Calculations on an O atom (bonded to 2 In and 2 Ga; 3.71 Å from the defect) at an O vacancy (charge +2; the missing O was bonded to 2 In, 1 Ga and 1 Zn; nearest metals In at 2.4 Å, In at 2.5 Å, Ga at 2.6 Å, Zn at 2.9 Å and Zn at 3.0 Å) in amorphous In-Ga-Zn oxide (In:Ga:Zn = 3:2:1) with LAK on r²SCAN geometries (remark: such values missed their lab check; a learned potential made the glass; the sign means little, as η is near 1) yield a NQCC C_Q for ¹⁷O of 1.88 MHz.
Calculations on La migration by the vacancy mechanism in NiSi (Pnma) (on Si's site, paired with a vacancy of Si, axes b < a < c, rich limits set by the pure elements or spontaneous vacancies, ignoring other compounds) with optB86b-vdW on r²SCAN geometries (remark: the same calculation in r2SCAN missed its lab check; may not be converged with the cell's size; an upper bound; diffusion in real samples may be far faster) yield an activation energy of diffusion with equilibrium vacancies, Ni-rich of 0.45 eV and an activation energy of diffusion with equilibrium vacancies, Si-rich of 1.43 eV.
With BEEF-vdW on rescaled rev-vdW-DF2 geometries, we obtain for a single hydrogen atom substituted into the copper lattice 3.7 Å beneath the (110) face (H off-centre in the vacancy, vacancy formation energy included) (remark: the same calculation in rev-vdW-DF2 missed its lab check on pure metals) a replacement energy of Cu by H, with ½ H₂(g) as the H source and solid Cu as the Cu reservoir of 1.40 eV.
With RPBE//rev-vdW-DF2, we obtain for the reaction Pt(CH3)2(CO)2* → Pt(CH3)2(CO)* + CO* on Si-terminated PtSi(011) (axes b < a < c) precovered with 5.7 Cl per nm² (simulation cell of 1.58 nm² in the surface plane) (remark: it binds differently on the clean surface) a difference in gas-referenced transition-state energy between the covered and clean surfaces (covered − clean) of 1.48 eV.
Calculations on K incorporated on the Cd sublattice in cubic CdMg₃Te₄ (P4̄3m) (chemically ordered alloy) with DD-RSH-CAM (remark: spin-orbit coupling matters here, and is left out; a charge may not be stable; a lower state may be missing; this method missed its lab check) yield a charge-state transition level (+2/+1) referenced to the VBM of 0.18 eV and a charge-state transition level (+2/+1) under the CBM of 3.18 eV.
With HSE06, we obtain for near-interface In_P in the Al₂O₃/In-terminated InP(001) system (7.8 Å into the InP from interface 2, the lower cation-terminated (001) face of InP against Al2O3, at a site bonded to 4 In) (remark: one site in one model; one charge is only metastable; this method missed its lab check) a vertical transition level relative to the valence band maximum of InP, q = -1 → -2 of 1.62 eV, an E_rel (q: -1 → -2, after the vertical transition) of 0.26 eV, a vertical transition level relative to the valence band maximum of InP, q = -2 → -1 of 1.12 eV, an E_rel (q: -2 → -1, after the vertical transition) of 0.25 eV and a ΔQ = (Σ mi ΔR_i²)^½ between charge states -1 and -2 of 3.3 amu^½ Å.
With RPBE, we obtain for C diffusion along the coincidence interface of Mo(001) with TiN(001) (commensurate 8:9 interface supercell, rotated 45°, TiN strained -0.7%/-0.7%) (remark: the same calculation in r2SCAN missed its lab check; an idealized interface) an interstitial C Em ∥ [010] of 2.08 eV and an interstitial C Em ∥ [1̄00] of 2.08 eV.
With HSE06, we obtain for Hf_Si near the o-Hf₀.₅Zr₀.₅O₂(100)/a-SiO₂ interface (at a depth of 2.1 Å in amorphous SiO₂ from interface 2, 4-fold coordinated by O) (remark: one site in one model; a metastable level; includes a wider rearrangement of the stack; involves a charge at which the stack's own anions bond to each other; not converged with the cell's size; its depth differs with its charge; this method missed its lab check; includes rebonding) a ΔQ = (Σ mi ΔR_i²)^½ between charge states +2 and +1 of 33.7 amu^½ Å.
Calculations on the reaction O-Zr(C5H5)(NMe2)2* + H2O → O-Zr(C5H5)(NMe2)(OH)* + HNMe2 (co-reactant's ligand exchange; following O-H* + ZrCp(NMe2)3 → O-Zr(C5H5)(NMe2)2* + HNMe2; the grafted Zr is bonded to two O of the surface) on amorphous InGaZnO4 with 6.9 OH per nm² (1.16 nm² cell) with r²SCAN+rVV10 (remark: not checked against measurements; one patch of a glass that a learned potential made) yield an adsorption energy prior to reaction, negative for binding of -0.99 eV, an energy of the separated products relative to the separated reactants of 0.56 eV, a ΔE_rxn from the separated reactants to the separated products, at the most favourable site found of -0.52 eV, a reaction energy from separated reactants to adsorbed products, before desorption of -1.16 eV and a desorption energy of the volatile product of 1.71 eV.
With r²SCAN+rVV10, we obtain for a gain peak (mostly the Mo-N stretch of N bonded to C and Mo) in the infrared difference spectrum (after less before, reacting groups only, field normal to the surface, 20 cm-1 line width) of the step N-H* + Mo(NtBu)2(NMe2)2 → N-Mo(NtBu)2(NMe2)* + HNMe2 on β-Si3N4(0001) with 6.0 NH2 and 6.0 NH per nm² (1.5 nm² cell) (remark: not checked against measurements; the product may have lower forms) an infrared intensity per cell of a single line as high as the gain peak of 33 km/mol.
Calculations on C2* on Al/Cu-terminated η2-CuAl(001), Miller indices in the b < c < a setting with optB88-vdW//rev-vdW-DF2 (remark: the same calculation in rev-vdW-DF2 missed its lab check) yield a formation energy (reference species: CH₄(g), H₂(g)) of 3.93 eV.
Calculations on Ti on Hf's site next to interstitial H in monoclinic HfO2 (P21/c) (net spin 0 μB at charge -1 and 1 μB at charge -2, in a metastable form at charge -2) with HSE06 (remark: one charge is never the lowest (negative U); the pair isn't bound at some charges; such barriers missed their lab check, and real ones can be far lower) yield a classical e⁻ capture barrier (CCD curve crossing, q_initial = -1) of 0.00 eV and a Marcus activation energy for electron capture by the defect in charge state -1 of 0.00 eV.